Calculated properties

GLLB-SC gives HgSn2Pb2S5 (Cm) an electron effective mass of 0.34 m_e.